First-principles data

At the DD-PBE0 on HSE06 geometries level, an Au substitutional paired with interstitial C (Au_Si–C_i) in c-Si (charge 0, spin 3/2, about Cs symmetry, nucleus: Si with 4 Si at 2.32 to 2.36 Å, 3.31 Å from the atom with the most spin, mean of 2 alike) (remark: a state with opposed spins is lower; the ground state is unsure; the isotropic part lacks core polarization) shows an isotropic part of the ²⁹Si hyperfine tensor of -21.3 MHz and an axial spin-dipolar term b of the ²⁹Si A-tensor (A∥ = a_iso + 2b) of -2.01 MHz.